* PtRhCu2 [I-4m2, No. 119]: GGA-PBEsol stiffness matrix element C12 201.2 GPa, stiffness matrix element C13 195.6 GPa, stiffness matrix element C33 293.4 GPa, stiffness matrix element C44 111.0 GPa, maximum local spin moment 0.204 μB, unscreened plasma energy averaged over polarisation directions 4.009 eV